Simulation summary

When a (001) film of La₂Ni₃Si₂ (about 12 Å thick (on the ordered crystal's own axes), with Cu for the outermost Ni) is calculated with HSE06, the density of electronic states g(E) within roughly 0.2 eV on either side of the Fermi level is 0.540 states/eV per atom. When the (1 1 0) surface plane of CoPt₈ (space group No. 139) (5.8 Å film) is calculated with PBEsol, the density of electronic states g(E) within roughly 0.2 eV on either side of the Fermi level is 1.534 states/eV per atom, the spin polarization around the Fermi energy is -14.81 % and the maximum site-projected spin moment is 2.088 μ_B. We ran LDA on the (101) surface of Y8Al (space group I4/mmm) (8.7 Å film) and found that its density of electronic states g(E) within roughly 0.2 eV on either side of the Fermi level is 1.713 states/eV per atom. When the (1 0 0) surface plane of HfAuN (space group No. 139) (7.7 Å film) is calculated with PBEsol (remark: doubtful), the density of electronic states g(E) within roughly 0.2 eV on either side of the Fermi level is 0.372 states/eV per atom. We ran HSE06 on the (1 0 1) surface plane of CoAu₅ (space group No. 123) (11.1 Å film) (remark: doubtful: the cells may be in different spin or electronic states, so their differences needn't come from the stated change) and found that its density of electronic states g(E) within roughly 0.2 eV on either side of the Fermi level is 0.274 states/eV per atom, its spin polarization around the Fermi energy is -4.19 % and its maximum site-projected spin moment is 2.385 μ_B. We ran PBEsol on the (1 1 0) surface plane of NbAlC (space group No. 129) (4.4 Å film) (remark: doubtful) and found that its density of electronic states g(E) within roughly 0.2 eV on either side of the Fermi level is 0.480 states/eV per atom. We ran PBEsol on the (1 1 0) surface plane of Sc₅IrIn₄ (space group No. 123) (8.9 Å film) (remark: doubtful) and found that its density of electronic states g(E) within roughly 0.2 eV on either side of the Fermi level is 0.852 states/eV per atom. We ran r2SCAN on SnGe₂ (space group No. 141) and found that its density of electronic states g(E) within roughly 0.2 eV on either side of the Fermi level is 0.043 states/eV per atom.